{"compound": "Pt₂S₂Se₄Ta", "space_group": "P3m1, no. 156", "system": "+2% uniaxial strain along [11-20], other dimensions held", "method": "HSE06+D3(BJ)", "density of states within about 0.2 eV of the Fermi level [states/eV per atom]": 0.190}
{"compound": "CdGa₂", "space_group": "I4/mmm, no. 139", "system": "on the lattice of InGa2", "method": "PBEsol", "density of states within about 0.2 eV of the Fermi level [states/eV per atom]": 0.399, "mean Fermi velocity [10⁵ m/s]": 11.69, "elastic constant C11 [GPa]": 33.72, "elastic constant C12 [GPa]": 40.98, "elastic constant C13 [GPa]": 44.98, "elastic constant C33 [GPa]": 45.15}
{"compound": "NbMo2Pt2Al4", "space_group": "C222", "system": "at 4 GPa", "method": "r²SCAN+SOC", "density of states within about 0.2 eV of the Fermi level [states/eV per atom]": 0.704}
{"compound": "STi", "space_group": "P-6m2, no. 187", "method": "GFN1-xTB (tight binding)", "density of states within about 0.2 eV of the Fermi level [states/eV per atom]": 2.155, "mean Fermi velocity [10⁵ m/s]": 0.591}
{"compound": "Ge₂NpRh₂", "space_group": "I4/mmm, no. 139", "method": "HSE06", "density of states within about 0.2 eV of the Fermi level [states/eV per atom]": 0.328, "spin polarisation near the Fermi level [%]": 6.93, "largest spin moment on one atom [μB]": 3.815}
{"compound": "Cu₄PtRh₃", "space_group": "P2/m, no. 10", "method": "r²SCAN-L", "density of states within about 0.2 eV of the Fermi level [states/eV per atom]": 0.865}
{"compound": "AsBaPd", "space_group": "P-6m2, no. 187", "method": "HSE06", "remark": "doubtful: the average over energy may be far from the value at the Fermi level itself, and can even change the other way", "density of states within about 0.2 eV of the Fermi level [states/eV per atom]": 0.399}
{"compound": "Cl₅Hf₂O", "space_group": "I4/mmm, no. 139", "system": "+1% biaxial strain in the (001) plane", "method": "HSE06", "density of states within about 0.2 eV of the Fermi level [states/eV per atom]": 0.257}